orthorhombic VCaTlF6 (Imma, No. 74) by r2SCAN+U → mean V spin moment together with the spin it induces in its surroundings 2 μ_B
triclinic Li3Mn2HP4O14 (P1, No. 1) by HSE06 hybrid DFT → theoretical Eg^dir 5.48 eV
Mo4Mn2Zn3C3 (C2/c) by r2SCAN meta-GGA → mean atomic volume 12.7 Å³/atom
monoclinic IrCl6F2 (P2_1/c, No. 14) by r2SCAN+rVV10 → mean net atomic charge of Ir from Bader analysis 1.61 e, mean net atomic charge of Cl from Bader analysis -0.08 e, mean net atomic charge of F from Bader analysis -0.58 e
monoclinic Al3Ir2Sr2 (C2/m, No. 12) by r2SCAN meta-GGA (remark: metallic, and in good metals electrons carry most of the heat) → B/G ratio 1.94, longitudinal acoustic velocity 4.34 km/s, shear-wave speed cs 2.40 km/s, Debye-averaged speed of sound 2.67 km/s, θ_Debye 285 K, minimal lattice thermal conductivity (k_min) 0.65 W/mK
matteuccite (NaHSO4·H2O) by r2SCAN meta-GGA → mean net atomic charge of Na from Bader analysis 0.91 e, mean net atomic charge of H from Bader analysis 0.64 e, mean net atomic charge of S from Bader analysis 4.05 e, mean net atomic charge of O from Bader analysis -1.37 e
CrMnInC (P-3m1) by r2SCAN meta-GGA → average atomic basin volume of chromium from Bader analysis 10.4 Å^3, average atomic basin volume of manganese from Bader analysis 10.7 Å^3, average atomic basin volume of indium from Bader analysis 21.7 Å^3, average atomic basin volume of carbon from Bader analysis 10.7 Å^3
Cu5NiCl12 (C2/m) by r2SCAN+U+rVV10 → formation energy -0.79 eV/atom